DFT results

At the CCSD(T)//ωB97X-D3(BJ) level, the unimolecular decomposition of HfH2Cl2(g) to HfHCl2(g) and H(g) (remark: not checked against measurements) shows a bond dissociation energy (BDE) at 0 K of 3.30 eV.

At the B2GP-PLYP-D3(BJ)//ωB97X-D3(BJ) level, the gas-phase dissociation AlMeBr2 → AlMeBr + Br (remark: not checked against measurements) shows a bond dissociation energy (BDE) at 0 K of 4.33 eV.

At the ωB97M-V//ωB97X-D3(BJ) level, the gas-phase dissociation PH2(OtBu) → PH(OtBu) + H (remark: not checked against measurements) shows a bond dissociation energy (BDE) at 0 K of 3.25 eV.

At the CCSD(T)//ωB97X-D3(BJ) level, the gas-phase dissociation WCl3(NH2) → WCl2(NH2) + Cl (remark: not checked against measurements) shows a bond dissociation energy (BDE) at 0 K of 3.68 eV.

At the CCSD(T)//ωB97X-D3(BJ) level, the gas-phase dissociation SiHMeCl2 → SiMeCl2 + H (remark: not checked against measurements) shows a bond dissociation energy (BDE) at 0 K of 3.95 eV.

At the B2GP-PLYP-D3(BJ)//ωB97X-D3(BJ) level, the dissociation of an isolated Ru(allyl) molecule into atomic ruthenium and an allyl radical (remark: not checked against measurements; an atom's spin-orbit lowering may be too small) shows a bond dissociation energy (BDE) at 0 K of 2.87 eV.

According to ωB97M-V//ωB97X-D3(BJ), the gas-phase dissociation RuCpMe(CO)2 → RuCp(CO)2 + CH3 (remark: not checked against measurements) has a bond dissociation energy (BDE) at 0 K of 2.33 eV.

At the r²SCAN-D4//ωB97X-D3(BJ) level, gas-phase PdS homolysis to Pd and S (remark: not checked against measurements) shows a bond dissociation energy (BDE) at 0 K of 3.33 eV.

At the CCSD(T)//ωB97X-D3(BJ) level, the unimolecular decomposition of InOF(g) to InF(g) and O(g) (remark: not checked against measurements) shows a bond dissociation energy (BDE) at 0 K of 2.03 eV.

According to B2GP-PLYP-D3(BJ)//ωB97X-D3(BJ), the removal of AsH3 from gaseous AlCl2(AsH3) to leave AlCl2 (remark: not checked against measurements) has a bond dissociation energy (BDE) at 0 K of 0.44 eV.

According to r²SCAN-D4//ωB97X-D3(BJ), the unimolecular decomposition of NbOBr(g) to NbBr(g) and O(g) (remark: not checked against measurements) has a bond dissociation energy (BDE) at 0 K of 7.53 eV.

According to B2GP-PLYP-D3(BJ)//ωB97X-D3(BJ), the gas-phase dissociation AlH3(OMe2) → AlH3 + Me2O (remark: not checked against measurements) has a bond dissociation energy (BDE) at 0 K of 0.97 eV.

According to ωB97M-V//ωB97X-D3(BJ), the gas-phase dissociation Zn(OH)(Me-amd) → Zn(Me-amd) + OH (Me-amd: N,N'-dimethylacetamidinato) (remark: not checked against measurements) has a bond dissociation energy (BDE) at 0 K of 4.26 eV.

At the PBE0-D3(BJ)//ωB97X-D3(BJ) level, the removal of OH from gaseous GeH(OH)3 to leave GeH(OH)2 (remark: not checked against measurements) shows a bond dissociation energy (BDE) at 0 K of 4.33 eV.

At the B2GP-PLYP-D3(BJ)//ωB97X-D3(BJ) level, the gas-phase dissociation HfCl3(SMe) → HfCl3 + SMe (remark: not checked against measurements) shows a bond dissociation energy (BDE) at 0 K of 3.96 eV.

According to r²SCAN-D4//ωB97X-D3(BJ), the gas-phase dissociation WPhF5 → WPhF4 + F (remark: not checked against measurements) has a bond dissociation energy (BDE) at 0 K of 4.45 eV.